First-principles data

We ran r²SCAN on Si6Sr in Cmcm and found that its N(E) within ~0.4 eV of EF is 0.273 states/eV per atom.
When the (110) surface of Sc2ZnGa in Fm-3m (11.7 Å film) is calculated with HISS, the N(E) within ~0.2 eV of EF is 0.605 states/eV per atom.